Calculated properties

compound, symmetry, system, theory, remark, magnetic moment per atom [μ_B/atom]
monoclinic nickel hexathiohypodiphosphate, C2/m, +3% uniaxial strain along [100], HSE06, not the ground state, 0.40
InVAs2Cl2, Amm2, -, PBE+D3(BJ), -, 0.12